{"formula": "diamond cubic elemental silicon", "sg": "Fd-3m, No. 227", "case": "(N_i–C_i) defect complex, charge 0, spin 1/2, about Cs symmetry, nucleus: Si with 4 Si at 2.32 to 2.36 Å, 3.36 Å from the atom with the most spin, mean of 2 alike", "xc": "r2SCAN on HSE06 geometries", "Voronoi spin population of the atom [electrons]": 0.040}